- zinc-blende gallium arsenide in F-43m, cubic, Si–vacancy complex (SiGa–VGa), charge 0, spin 1, about C1 symmetry, nucleus: As with 1 Si at 2.36 Å and 2 Ga at 2.46 to 2.48 Å, 3.9 Å from the atom with the most spin: HSE06 hybrid DFT (remark: the ground state is unsure; the sign means little, as η is near 1) arsenic-75 quadrupolar coupling constant CQ 75.4 MHz, electric field gradient asymmetry parameter 0.97
- amorphous HfO2 with 6.7 OH per nm², recoil ejection of Hf from the surface, kick along the outward normal to the Hf atom, which has 7 Hf-O bonds to the surface and lies 4.27 Å below the highest atom, 1.19 nm² cell at 0 K, one trajectory after a recoil of 27.55 eV, the departing fragment being the kicked atoms with any ligands that hung on them, less any that have broken away: r²SCAN molecular dynamics (remark: a learned potential made the glass) height gained by the departing fragment at t = 221.8 fs 6.53 Å, height gained by the departing fragment at t = 248.8 fs 7.02 Å
- gaseous Ru(C17H29)(CO)2H (C17H29 has SMILES CC(C)c1c[c-](C(C)C)c(C(C)C)c1C(C)C), from the crystal with space group C2/c, 4 formula units per primitive cell, an ordered model of a disordered crystal: rev-vdW-DF2 net dipole moment 5.07 D, lowest harmonic vibrational frequency 30 cm-1, average length of the Ru–C bonds 2.162 Å
- iron (Fe) in Im-3m, cubic, tensile loading in the [110] direction, uniaxial stress state: GGA-PBEsol lateral strain ε_lat normal to the plane containing the load axis and [001] at 1% longitudinal tensile strain -0.1 %, lateral strain ε_lat normal to the plane containing the load axis and [001] at 2.5% longitudinal tensile strain -0.2 %, lateral strain ε_lat normal to the plane containing the load axis and [001] at 5% longitudinal tensile strain -0.4 %, lateral strain ε_lat normal to the plane containing the load axis and [001] at 7.5% longitudinal tensile strain -0.5 %, lateral strain ε_lat normal to the plane containing the load axis and [001] at 10% longitudinal tensile strain -0.5 %, lateral strain ε_lat normal to the plane containing the load axis and [001] at 12.5% longitudinal tensile strain -0.4 %
- α-cristobalite SiO2(101) surface with 4.9 single silanol groups per nm², C atom (in a molecule with no bond to the surface; bonded to O and 2 C; one of 2 alike) of intact adsorbed 2,2,6,6-tetramethyl-3,5-heptanedione (enol), coverage = 0.61/nm2: PBEsol ΔSCF on r²SCAN+rVV10 geometries (remark: not checked against measurements) core-level C 1s binding-energy shift (relative to C bonded to O and 2 C in gaseous Hthd, a mean over 2 such atoms) 0.41 eV
- BAs (F-43m) with Se on 1.56% of the As sites (5.7×10²⁰ cm⁻³), periodic array of neutral dopants, at the undoped r2SCAN lattice, no spin-orbit coupling: LAK on r²SCAN geometries (remark: not checked against measurements) impurity scattering potential for electrons (rms matrix element times cell volume) at q = 0.66 Å⁻¹ and 0.01 eV from the conduction band edge 5 eV Å³
- a single Ta adatom on Pd(100): GGA-PBEsol (remark: the same calculation in r2SCAN+rVV10 missed its lab check on barriers; the adatom is metastable, as it's lower once it enters or rearranges the surface) minimum activation energy for surface diffusion by hopping 2.063 eV, adatom–substrate atom exchange barrier 0.256 eV
- ZrB2 in P6/mmm, dissolved Ge, rich limits set by the pure elements or spontaneous vacancies, ignoring other compounds: optB86b-vdW on r²SCAN geometries (remark: the same calculation in r2SCAN missed its lab check; may not be converged with the cell's size; this route is in doubt) Q (V_Zr mechanism, equilibrium, Zr-rich, from the most stable site) 13.72 eV, equilibrium activation energy for diffusion by the Zr vacancy mechanism, relative to its most stable site (B-rich limit) 6.06 eV
- HCOOH/In0.5Ga0.5As(110) adsorption system with a bare substrate, molecularly adsorbed at 0.69 per nm²: HSE06-D3//r²SCAN+rVV10 (remark: the same calculation in r2SCAN+rVV10 missed its lab check; the alloy is an ordered stand-in) adsorption energy, negative when adsorption is favourable -0.88 eV
- Ni2Al3 in P-3m1, trigonal, N at a vacancy of Ni near Ni on Al's site, replacing one 1a Al atom: RPBE + defect scattering theory (remark: not checked against measurements) direction-averaged residual resistivity per atomic percent in the dilute limit 36.9 μΩ cm per at.%
- the reaction Si2Cl6* → SiCl2SiCl3* + Cl* on Si-terminated CoSi2(111) precovered with 1.3 iPr-amd per nm², 1.49 nm² cell, iPr-amd: N,N'-diisopropylacetamidinate: harmonic transition-state theory on optB88-vdW//rev-vdW-DF2 (remark: the same calculation in rev-vdW-DF2 missed its lab check on clean surfaces' barriers; may be too fast, as any rise to the separated fragments isn't counted) log10 of the forward rate coefficient in s⁻¹ at 200 °C 5.9, log10 of the forward rate coefficient in s⁻¹ at 300 °C 7.0, log10 of the forward rate coefficient in s⁻¹ at 400 °C 7.8, log10 of the unblocked reaction probability per gas-surface encounter at 300 °C (no blocking by the layer) -3.9
- amorphous Ga-Zn mixed oxide with a molar Ga-to-Zn ratio of 5:1, O atom (bonded to 3 Ga; 2.63 Å from the defect) at an O vacancy (charge 0; the missing O was bonded to 3 Ga; nearest metals Ga at 1.4 Å, Ga at 1.6 Å, Ga at 2.6 Å, Ga at 3.3 Å and Ga at 3.3 Å): LAK on r²SCAN geometries (remark: such values missed their lab check; a learned potential made the glass; includes a lasting rearrangement of the glass) ¹⁷O QCC (C_Q) 5.41 MHz
- tetragonal perovskite barium titanate, Au substitutional on Ti (AuTi): r2SCAN meta-GGA (remark: the perfect host is probably unstable at 0 K; the spin is unsure) unpaired-spin count for q = +1 0.0, unpaired-spin count for q = -1 0.0, unpaired-spin count for q = -2 1, unpaired-spin count for q = -3 0.0, Au local moment for q = -2 (PAW sphere) 0.51 Bohr magnetons
- unsupported (0001)-oriented slab of 4 cation layers from the P-3m1 hexagonal polymorph of La2O3, 2×2 slab with NH3 adsorbed on both sides, 3 per 53 Å² on each, indexed to a 3.9 × 3.9 × 6.1 Å cell: LDA on r²SCAN+rVV10 geometries (remark: not checked against measurements) surface energy (mean of both faces, relative to the crystal and free NH3 at 0 K) 0.23 J/m², energy referenced to the bulk hexagonal (P-3m1) phase and gaseous NH3 at 0 K 97.1 meV per cation, mean NH3 uptake energy per molecule, relative to the adsorbate-free film (negative if downhill) -0.815 eV
- a layer of atomic O on the Si-terminated NbSi2(10-12) surface, 9.8 O atoms/nm²: rev-vdW-DF2 (remark: this method missed its lab check on pure metals; the layer reconstructs the surface, and other reconstructions may be lower; metastable, as a structure with one of the layer's atoms under the surface lies lower) per-O average adsorption energy relative to gaseous H2O minus gaseous H2, negative if exothermic -1.39 eV
- amorphous In-Zn mixed oxide with a molar In-to-Zn ratio of 2:1, O atom (bonded to 3 In and 1 Zn; 2.94 Å from the defect) at an O vacancy holding one H (charge +1; as H on metal; the missing O was bonded to 3 In and 1 Zn; nearest metals In at 2.1 Å, In at 2.2 Å, In at 2.5 Å, Zn at 2.7 Å and In at 3.6 Å): LAK on r²SCAN geometries (remark: such values missed their lab check; a learned potential made the glass; includes a lasting rearrangement of the glass) ¹⁷O QCC (C_Q) 1.44 MHz
- V_O–NH complex near the m-HfO2(001)/a-SiO2 interface, defect depth 0.7 Å from interface 1, host m-HfO2: HSE06 hybrid DFT (remark: one site in one model; the passivant doesn't stay bonded at the defect) integrated spin density in charge state +3 1 Bohr magnetons, largest local magnetic moment by Hirshfeld analysis, on N, charge state +3 0.59 Bohr magnetons
- zinc-blende indium phosphide, O–P complex (OP–PIn), +3 charge state, C_3v configuration: RPBE at r²SCAN's lattice P–O bond length at the defect (64-site supercell, single k-point) 1.534 Å
- non-passivated (11-20) surface of 4H-SiC, surface Si atom (bonded to 3 C, and to Cl of the adsorbate; level with the adsorbate-free surface's top heavy atom) beside reacted HCl (split into Cl (on Si) and H (on C)), coverage = 0.93/nm2: HSE06 ΔSCF on r²SCAN+rVV10 geometries (remark: other products may be lower) Si 2p3/2 core-level binding energy (CLBE, from the surface's pre-adsorption vacuum level, aligned to one measured peak) 105.66 eV, Si 2p3/2 binding energy shift relative to the substrate peak 0.09 eV
- bare MgO (100) substrate, C atom (in a molecule with no bond to the surface; bonded to 3 H and N; one of 6 alike) of intact adsorbed HfCp(NMe2)3, coverage = 0.71/nm2: HSE06 ΔSCF on r²SCAN+rVV10 geometries (remark: not checked against measurements) carbon 1s binding energy relative to that of C bonded to 3 H and one N in cyclopentadienyl tris(dimethylamino)hafnium vapour -0.28 eV
- the aqueous cleavage of the Si-N bond of Si(NH2)3-NH2 (a cluster model of silicon nitride) by H3PO4, no further explicit waters, etchant at 1 mol/L, associative path: PBE0-D3(BJ)/SMD//B3LYP-D4 (remark: this method missed its lab check; ωB97M-V's Si-N barriers are far below those from measured etch rates) overall free-energy barrier ΔG‡ (25 °C, largest climb from the reactants or any earlier minimum) 38.1 kJ/mol, lg(k/s⁻¹) per bond from Eyring theory at 25 °C and c(etchant) = 1 mol/L 6.1
- β-Si3N4(0001) with 6.0 OH and 6.0 NH per nm², band of the antisymmetric C-H stretch of CH3 bonded to Si (6 modes per cell) at the reacting site after the step O-H* + SiMe3(NMe2) → O-SiMe3* + HNMe2, 1.5 nm² cell: GGA-PBEsol (remark: the product may have lower forms) average interatomic distance in the bonds that stretch 1.104 Å
- amorphous In-Ga mixed oxide with a molar In-to-Ga ratio of 1:2, In atom (with a share of the trapped electrons; neighbours O at 2.09, 2.14 and 2.22 Å; nearest metal In at 2.83 Å; 1.82 Å from the defect) at an O vacancy holding one H (charge -1; as H on metal; the missing O was bonded to 2 In and 2 Ga; nearest metals In at 1.8 Å, Ga at 2.0 Å, In at 2.1 Å, Ga at 2.5 Å and Ga at 3.7 Å): r2SCAN meta-GGA (remark: such values missed their lab check, which had only other elements; a learned potential made the glass; metals trap two of the electrons, and in HSE06 such forms are almost never as stable as charge +1) ¹¹⁵In quadrupolar coupling constant C_Q -304 MHz, quadrupolar asymmetry parameter ηQ 0.89
- the reaction Si(CH3)(N(C(CH3)(NCH(CH3)2))(CH(CH3)2))* → SiN(C(CH3)(NCH(CH3)2))(CH(CH3)2)* + CH3* on Co(0001): harmonic transition-state theory on rev-vdW-DF2 (remark: this method missed its lab check on barriers) log10 of the forward rate coefficient in s⁻¹ at 200 °C -3.9, log10 of the forward rate coefficient in s⁻¹ at 300 °C -1.1, log10 of the forward rate coefficient in s⁻¹ at 400 °C 0.9, base-10 logarithm of the per-site reverse rate constant in s⁻¹ at 300 °C and unit coverages 0.4
- gas-phase dissociation P(SiMe3)Cl2 → P(SiMe3)Cl + Cl: B2GP-PLYP-D3(BJ)//ωB97X-D3(BJ) (remark: not checked against measurements) bond dissociation energy (BDE) at 0 K 3.31 eV
- C dangling bond (backed by three Si, a C adatom over a second-layer C) near the interface of SiO2 on the polar faces of 4H-SiC (model 2), 0.5 Å into the amorphous SiO2 from interface 1, the Si face, (0001), of 4H-SiC against SiO2, total charge 0, reaction: C• + H2 → C-H + H: r²SCAN+rVV10 (remark: one path at one site in one model; the same calculation in HSE06 missed its lab check) ΔE_rxn (separated reactants → separated products) 0.02 eV
- amorphous oxide with a metal composition of In:Ga:Zn = 1:1:2, O atom (bonded to 1 In, 1 Ga and 1 Zn; 2.88 Å from the defect) at an O vacancy (charge 0; the missing O was bonded to 1 Ga and 2 Zn; nearest metals Zn at 1.6 Å, Ga at 1.6 Å, Zn at 2.1 Å, Zn at 3.3 Å and Ga at 3.3 Å): HSE06 on r²SCAN geometries (remark: such values missed their lab check; a learned potential made the glass; includes a lasting rearrangement of the glass) ¹⁷O QCC (C_Q) 4.31 MHz
- aqueous-phase scission of the zirconium–oxygen bond in Zr(OH)3-OZr(OH)3 (a molecular model for ZrO2) by HF, 4 added explicit waters, c(etchant) = 1 mol/L, via initial addition of the new group to the metal: LC-ωPBE-D3(BJ)/SMD//B3LYP-D4 (remark: this method missed its lab check; includes the metal's uptake of water; the metal may hold too few waters; forms with a further bridge, which can be much lower, were left out) G(INT3) − G(separated reactants) at 25 °C with the bond intact and a new non-water group bound to the metal -83.7 kJ/mol, Gibbs free energy of the fourth transition state (Zr-O bond cleavage) relative to the separated reactants at 25 °C -81.9 kJ/mol, Gibbs free energy of the product complex relative to the separated reactants at 25 °C -111.0 kJ/mol
- a-HfO2-coated a-InGaZn4O7, O atom (bonded to 4 Hf at 2.05 to 2.63 Å; 1.7 Å into the amorphous HfO2 from the interface) in a stack: r²SCAN ΔSCF on HSE06 geometries (remark: atoms' shifts narrowly missed their lab check; one small model of the interface) EB − ⟨EB⟩ for O 1s (average taken inside the amorphous HfO2) 0.40 eV
- amorphous oxide with a metal composition of In:Ga:Zn = 4:1:1, O atom (neighbours Ga at 1.85 Å (which has 4 O), Zn at 2.00 Å (5 O), In at 2.24 Å (5 O); 2.35 Å from the defect) at an O vacancy with one H 4.0 Å away (charge 0; as H on metal; the missing O was bonded to 3 In and 1 Ga; the metals nearest to the vacant site are In at 1.8 Å, In at 1.9 Å, In at 2.5 Å, In at 3.3 Å and In at 3.4 Å): LAK on r²SCAN geometries (remark: not checked against measurements; a learned potential made the glass; it may ionize in a larger cell; this form is never the stable one in HSE06) ¹⁷O a_iso -62.4 MHz, smallest-magnitude principal value of the ¹⁷O hyperfine tensor -51.1 MHz, ¹⁷O hyperfine coupling Ayy (intermediate-magnitude principal value) -51.3 MHz, largest-magnitude principal component of the oxygen-17 hyperfine interaction -85.0 MHz
- amorphous In-Ga mixed oxide with a molar In-to-Ga ratio of 1:5, O atom (bonded to 1 In and 2 Ga at 1.84 to 2.24 Å), defect-free quenched configuration #3: LAK on r²SCAN geometries (remark: such values missed their lab check; a learned potential made the glass) ¹⁷O QCC (C_Q) 5.08 MHz
- TiB2 in P6/mmm, Cd migration by the interstitial mechanism: r2SCAN meta-GGA Bader atomic charge of cadmium in the transition-state configuration -0.05 e, magnetic moment of Cd at the transition state 0 Bohr magnetons, relaxation volume at the saddle point 27.4 Å^3, shortest Cd-B interatomic distance at the saddle point 2.07 Å, shortest Cd-Ti interatomic distance at the saddle point 2.18 Å